With transition-state theory on rev-vdW-DF2//r2SCAN+rVV10, we obtain for the reaction [C6H5N]H* + MoO2Cl2 → [C6H5N]MoOCl2(OH)* at a full inhibitor layer of aniline (bound by aniline → C6H6N* + ½ H2; 3.3 per nm²) on bare ruthenium(10-10) (A = 0.92 nm², P = 10 Pa) (remark: not checked against measurements; an unconfirmed saddle; its electronic state is in doubt; r2SCAN+rVV10's magnetism here may be an artefact; with estimated vibrations) a log10(k/s⁻¹) from the adsorbed state at 400 °C of 4.2.
Calculations on the reaction [C2H5O]* + MoCl5 → Cl* + [C2H5O]MoCl4* at a full inhibitor layer of ethanol (bound by EtOH → C2H5O* + ½ H2; 5.4 per nm²), less one molecule per cell, on bare cobalt(0001) (A = 1.47 nm², P = 10 Pa) with transition-state theory on r2SCAN+rVV10 (remark: not checked against measurements; from a constrained structure, not a true saddle; the reference layer relaxed to a lower form; with estimated vibrations) yield an Arrhenius Ea of the reaction from the adsorbed state at 400 °C of 1.31 eV, a log10 A (s⁻¹), reaction from the adsorbed state, 400 °C of 13.2, a log10(k/s⁻¹) from the adsorbed state at 400 °C of 3.4, a common logarithm of the rate coefficient for the reverse process (per second) at 400 °C of 1.6 and a log10 of the forward turnover frequency in s⁻¹ at 400 °C, neglecting the reverse reaction of 3.3.
With transition-state theory on rev-vdW-DF2//r2SCAN+rVV10, we obtain for HfCl4 adsorbed on a full inhibitor layer of pinacolborane (bound by HBpin → BC6H12O2* + ½ H2; 2.7 per nm²) on bare tungsten(110) (A = 1.48 nm², P = 10 Pa) (remark: not checked against measurements; it binds more strongly between the inhibitors; rates may be too high at low temperature; with estimated vibrations) a log10 of the equilibrium fractional coverage by the intact molecule at 250 °C, ignoring reactions of -9.7.
Calculations on the reaction [C4H9S]* + Ru(acac)2(CO)2 → acac* + [C4H9S]Ru(acac)(CO)2 (Ru(acac)2(CO)2 = bis(acetylacetonato)dicarbonylruthenium) at a full inhibitor layer of butanethiol (bound by BuSH → C4H9S* + ½ H2; 6.1 per nm²), less one molecule per cell, on bare copper(111) (A = 1.48 nm², P = 10 Pa) with transition-state theory on r2SCAN+rVV10 (remark: not checked against measurements; a lower path may exist; a surface atom is drawn up, over an unknown barrier; an inhibitor lifts off the surface, over an unknown barrier; from a constrained structure, not a true saddle; with estimated vibrations) yield an Arrhenius Ea of the reaction from the adsorbed state at 250 °C of 4.84 eV, a log10 A (s⁻¹), reaction from the adsorbed state, 250 °C of 12.8, a log10(k/s⁻¹) from the adsorbed state at 250 °C of -33.8 and a log10 of the reaction probability per impingement at T = 250 °C of -44.9.
Calculations on H2 adsorbed on Si(100)-(2×1), with one H on each dimer atom, carrying the product of Si-H* + Ru(C6H6)(chd) → Si-Ru(C6H6)(chd·H)* (1.18 nm² cell) with HSE06-D3(BJ)//r2SCAN+rVV10 (remark: not checked against measurements) yield a molecular adsorption energy (negative if bound) of -0.10 eV.
Calculations on the reaction N-H* + RuCp2 → N-Ru(C5H5)* + CpH (RuCp2 = bis(cyclopentadienyl)ruthenium) on alpha-cristobalite SiO2(101) with 4.9 surface NH2 sites/nm² (A = 1.63 nm², P = 10 Pa) with transition-state theory on rev-vdW-DF2//r2SCAN+rVV10 (remark: this method missed its lab check on sticking probabilities; a higher saddle may lie on the way; the slab has a lower form; the surface is metastable, as it has a lower form) yield a log10(r_net / s⁻¹) per site at 150 °C, competing reactions neglected of -21.2, a log10(r_net / s⁻¹) per site at 250 °C, competing reactions neglected of -16.7, a log10(r_net / s⁻¹) per site at 350 °C, competing reactions neglected of -13.9 and a log10(r_net / s⁻¹) per site at 450 °C, competing reactions neglected of -12.0.
Calculations on the reaction Ge-H* + MoF6 → Ge-MoF5* + HF on Ge(100)-(2×1), with one H on each dimer atom (1.28 nm² cell) with optB88-vdW//r2SCAN+rVV10 (remark: r2SCAN+rVV10 missed its lab check on barriers; an electron probably moves on adsorption; the path was followed in a higher electronic state) yield an activation energy from the adsorbed state of 1.53 eV.
With rev-vdW-DF2//r2SCAN+rVV10, we obtain for the reaction O-[C3H9Si]* + GaCl3 → O-GaCl2* + [C3H9Si]Cl at a full inhibitor layer of (dimethylamino)trimethylsilane (bound by SiMe3(NMe2) + H* → SiC3H9* + C2H7N; 2.5 per nm²), less one molecule per cell, on amorphous HfO2 with 6.7 OH per 100 Å² of surface (1.19 nm² of surface per supercell) (remark: not checked against measurements; one patch of a glass that a learned potential made) a transition-state level, with the zero of energy at the separated reactants of 0.49 eV, a ΔE_rxn (separated reactants → adsorbed products) of -0.35 eV and an overall reaction energy, separated reactants to separated products of 0.16 eV.
With optB88-vdW//r2SCAN+rVV10, we obtain for the reaction Ru(tmm)(CO)3 → Ru(tmm)(CO)2* + CO* (Ru(tmm)(CO)3 = tricarbonyl(trimethylenemethane)ruthenium) at a full inhibitor layer of diethyl disulfide (bound by Et2S2 → 2 C2H5S*; 2.8 per nm²) on clean TiN(100) (1.78 nm² of surface per supercell) (remark: not checked against measurements) a transition-state level, with the zero of energy at the separated reactants of 1.77 eV, a shift of the transition-state energy by the inhibitor, inhibited less uninhibited surface, each at its best site of 2.34 eV and a ΔE_rxn (separated reactants → adsorbed products) of 0.62 eV.
Calculations on the reaction MoCl5 → MoCl4* + Cl* at a full inhibitor layer of ethanol (bound by EtOH + OH* → C2H5O* + H2O; 3.4 per nm²), less one molecule per cell, on amorphous WO3 with 4.1 × 10¹⁴ OH/cm² (model of W native oxide) (1.46 nm² of surface per supercell) with HSE06-D3(BJ)//r2SCAN+rVV10 (remark: not checked against measurements; one patch of a glass that a learned potential made) yield a ΔE_rxn (separated reactants → adsorbed products) of -1.31 eV.
Calculations on the reaction Ti(NMe2)4 → Ti(NMe2)3* + NMe2* (Ti(NMe2)4 = tetrakis(dimethylamido)titanium) on disordered RuO2 layer on Ru(0001), with 3.8 OH per nm² (a model of ruthenium's native oxide) (1.57 nm² of surface per supercell) with r2SCAN+rVV10 (remark: this method missed its lab check on barriers; includes a change of the surface's moments; includes a rearrangement of the surface; one patch of a glass that a learned potential made; other bonds change too) yield an activation energy from the adsorbed state of 1.34 eV.
Calculations on MoF6 adsorbed on a full inhibitor layer of trimethoxy(propyl)silane (bound by Si(nPr)(OMe)3 → SiC5H13O2* + CH2O* + ½ H2; 2.0 per nm²) on bare Mo(110) (1.54 nm² cell) with rev-vdW-DF2//r2SCAN+rVV10 (remark: not checked against measurements; it binds more strongly between the inhibitors; the adsorbed precursor is ionized, so this holds only at about one per cell) yield a molecular adsorption energy (negative if bound) of -1.72 eV.
With transition-state theory on r2SCAN+rVV10, we obtain for the reaction O-H* + Ru(cymene)(chd) → O-Ru(cymene)(chd·H)* (Ru(cymene)(chd) = (1,3-cyclohexadiene)(p-cymene)ruthenium) on hydroxylated monoclinic ZrO2(-111), with 4.5 bridging OH per nm² (1.33 nm² cell, gas at 10 Pa) (remark: this method missed its lab check on sticking probabilities; a lower path may exist; the saddle may be that of another motion; with estimated vibrations) a log10 A (s⁻¹), reaction from the adsorbed state, 250 °C of 13.3 and a log10(k/s⁻¹) from the adsorbed state at 250 °C of 3.3.
Calculations on the reaction N-H* + Ru(tmm)(CO)3 → N-Ru(CO)3(tmm·H)* (Ru(tmm)(CO)3 = tricarbonyl(trimethylenemethane)ruthenium) at a full inhibitor layer of octylphosphonic acid (bound by OctPO3H2 + NH2* → PC8H18O3* + NH3; 4.3 per nm²), less one molecule per cell, on amorphous Si3N4 with surface densities of 4.3 NH2 and 4.3 NH per nm² (1.16 nm² of surface per supercell) with rev-vdW-DF2//r2SCAN+rVV10 (remark: not checked against measurements; a lower path may exist; energies may be too low, as the slab itself rearranged; from a constrained structure, not a true saddle; its edge-sharing tetrahedra may be unusually reactive; one patch of a glass that a learned potential made; the reference layer relaxed to a lower form; the slab has a lower form) yield a transition-state level, with the zero of energy at the separated reactants of 5.30 eV, an activation energy from the adsorbed state of 5.94 eV and a shift of the transition-state energy by the inhibitor, inhibited less uninhibited surface, each at its best site of 4.92 eV.
With r2SCAN+rVV10, we obtain for the reaction Ru(tmm)(CO)3 → Ru(tmm)(CO)2* + CO (Ru(tmm)(CO)3 = tricarbonyl(trimethylenemethane)ruthenium) at a full inhibitor layer of (dimethylamino)trimethylsilane (bound by SiMe3(NMe2) → SiMe3(NMe2)*; 0.9 per nm²) on amorphous Al2O3 with a surface F density of 7.2 nm⁻² (1.11 nm² of surface per supercell) (remark: one patch of a glass that a learned potential made; the slab has a lower form) a d(Ru–F) of the reacting pair at the TS of 2.59 angstrom and a d(Ru–C) of the reacting pair at the TS of 2.99 angstrom.